First-principles data

In₄Ga₃AlN₈ (P3m1); PET-OMat-S (machine-learned potential); formation energy per atom: -0.27 eV per atom
Lu₂SiGe (Pmn2₁); SevenNet-l3i5 (machine-learned potential); formation energy per atom: -0.79 eV per atom
MoReTe₄, 2D sheet; r2SCAN (remark: doubtful: it includes the strain energy of another functional's geometry); formation energy per atom: -0.07 eV per atom
NbWSi₄ (C2/m); PET-OMAD-S (machine-learned potential); formation energy per atom: -0.51 eV per atom
Na4LiF5 (R-3m); PBEsol; formation energy per atom: -2.74 eV per atom
Zr₂PtS₂Se₄ (P3m1); rev-vdW-DF2; formation energy per atom: -1.10 eV per atom
CSi₉ (I4̄); r2SCAN; formation energy per atom: 0.05 eV per atom
CuGeAl₂S₅ (P3m1); LDA; formation energy per atom: -0.90 eV per atom